First-principles data

compound & space group & theory & VBM offset between the two spin channels [eV] & energy separation between the spin-up and spin-down conduction band minima [eV] \\
\hline
triclinic NH4V3O7 & P-1, No. 2 & r²SCAN+U+rVV10 & 2.07 & 0.26 \\
cubic Fe4NpP12 & Im-3, No. 204 & DFT-r2SCAN & 0.07 & 0.65 \\
trigonal Ni2CaF6 & P-31m, No. 162 & r²SCAN+U & 0.01 & 0.55 \\
triclinic NiMn2Fe3P6O24 & P1, No. 1 & r²SCAN+U & 0.18 & 2.32 \\